Computed values

With r²SCAN+rVV10, we obtain for one CO2 molecule in reduced-density amorphous SiO2 (at one cell's bottleneck, in a ring of 12 Si and 12 O atoms, centred 2.91 Å from the nearest atom of the undisturbed glass, closest contact O to O 2.93 Å, at the transition state) (remark: the glass is a bond-switching model; one of the path's saddles is unconfirmed, so the barrier may be too low; the top is approximate, as no saddle converged) a Bader charge q_mol of the molecule of -0.02 e, a maximum intramolecular bond distance of 1.169 Å, a displacement of the most displaced atom of the amorphous host of 0.43 Å and a strain energy E_strain of the host glass of 0.01 eV.
With r²SCAN+rVV10, we obtain for one H2 molecule in methylated silica glass (SiCOH) with three Si atoms for every two methyl groups (simulation cell Si27C18O45H54) (guest at the transition state in a single cell's bottleneck, centred 1.9 Å from the closest atom of the undisturbed network, shortest nonbonded contact H···H = 2.34 Å) (remark: the glass is a bond-switching model) a Bader charge q_mol of the molecule of 0.00 e, a bond length of the molecule of 0.744 Å, a displacement of the most displaced atom of the amorphous host of 0.74 Å and a strain energy E_strain of the host glass of 0.05 eV.
Calculations on one CO2 molecule in amorphous Si4O5N2 network (transition state, bottleneck of one cell, ring atoms: 6 Si, 1 N and 5 O, center to nearest atom of unperturbed glass: 1.97 Å, shortest contact: 2.43 Å for C–O) with r²SCAN+rVV10 (remark: a learned potential made the glass; for the intact gas, which may also react with the glass) yield a Bader charge q_mol of the molecule of -0.06 e, a maximum intramolecular bond distance of 1.170 Å, a displacement of the most displaced atom of the amorphous host of 0.50 Å and a strain energy E_strain of the host glass of 0.65 eV.
Calculations on one triplet O2 molecule in amorphous hydrogenated carbon (a-C:H) containing 36 at.% hydrogen (C96H54 model) (transition state at a single cell's bottleneck: centre to nearest atom of the empty glass 1.8 Å, shortest guest–glass separation O···H 1.86 Å) with r²SCAN+rVV10 (remark: the glass is a bond-switching model; the search can miss sites where the gas takes an electron or reacts; another electronic state may be lower; a lower path may be missing) yield a Bader charge q_mol of the molecule of -0.18 e, a proportion of the isolated molecule's spin that remains localised on it of 0.90, a bond length of the molecule of 1.242 Å, a displacement of the most displaced atom of the amorphous host of 0.28 Å and a strain energy E_strain of the host glass of 0.22 eV.